Q: What does LDA+U give for ScInCrWO8 (space group P3m1)?
A: The electron band mass is 1.93 m0.

Q: What does MS0 give for a sheet of HfMo2O8 (space group P-3m1) (1 layer) (remark: doubtful)?
A: The orientationally averaged effective hole mass (harmonic average) is 5.781 m0.

Task: estimate the DFT-r2SCAN result for ZnCd3Hg6S2Te8 (space group Cm).
Answer: atomic volume 33 Å³ per atom

Q: What does DFT-r2SCAN give for Sn substituting for Ta in TaNi6Zn (space group P4/mmm) (1 in 4)?
A: The substitution energy is 1.3 eV.

Task: estimate the r2SCAN-L result for TiIn₃ (space group No. 139).
Answer: DOS within ~0.2 eV of EF 0.530 states/eV per atom and mean Fermi speed 4.391 10⁵ m/s

Task: estimate the DFT-r2SCAN result for the (100) surface of Fe7Co (space group I4/mmm) (9.9 Å film).
Answer: DOS within ~0.2 eV of EF 0.722 states/eV per atom and max. atomic spin moment ms 3.008 μ_B

Q: What does HSE03 give for the (001) surface of WPt₂ (space group No. 63) (11.3 Å film)?
A: The DOS within ~0.2 eV of EF is 0.393 states/eV per atom.

Task: estimate the mTASK result for Au substituting for Si (6-fold site) in BaSi4O9 (space group P-6c2) (1 in 8).
Answer: net spin magnetisation per cell 0.995 μ_B and max. atomic spin moment ms 0.428 μ_B

Task: estimate the DFT-r2SCAN result for a substitutional Mn impurity at the Si site in CaF2-type NiSi₂ (1 in 16).
Answer: lattice parameter a 5.388 Å, average distance from the dopant site to its 4 nearest neighbors 2.407 Å and volume change per atom -0.071 %

Task: estimate the r2SCAN+SOC result for a substitutional Sn impurity at the Ga site in TaV₂Ga (space group No. 123) (12.5% Sn).
Answer: DOS within ~0.4 eV of EF 0.819 states/eV per atom

Task: estimate the DFT-PBEsol result for Be₂Zn₃SSe₄ (space group No. 119).
Answer: Debye temperature ΘD from the average sound velocity 340.6 K

Task: estimate the DFT-PBEsol result for HfZr₂Pt₃Al₃ (space group No. 38).
Answer: atomic volume 17 Å³ per atom